DFT results

an unsupported 5-cation-layer ZrO₂ (101) slab cleaved from the tetragonal P42/nmc phase (indexed with a = 3.6 Å, b = 3.6 Å, c = 5.2 Å, coverage of 1 H₂O per 45 Å² on each surface) was studied in r2SCAN+rVV10 (remark: not checked against measurements), where its E_rel w.r.t. monoclinic P21/c bulk and H₂O(g) at 0 K equals 303.9 meV per cation and its total energy of the corresponding bulk phase relative to the bulk m-phase (P21/c) equals 60.9 meV per cation.
a vacuum-separated HfO₂ (101) slab containing 8 cation layers and constructed from the monoclinic structure (space group P21/c) (with 2 adsorbed H₂O per face in a 41 Å² surface unit cell) was studied in one-shot HSE06 on r2SCAN+rVV10 orbitals and geometries (remark: not checked against measurements), where its E_rel w.r.t. monoclinic P21/c bulk and H₂O(g) at 0 K equals 101.3 meV per cation.